## HfZrO4 (No. 7), interstitial H, polar orthorhombic phase, Hf and Zr in alternate (001) planes, charge -1, C1 symmetry
PBEsol at r2SCAN's lattice results
bond length H-Zr (at the defect, 96-site cell, one k-point): 1.964 Å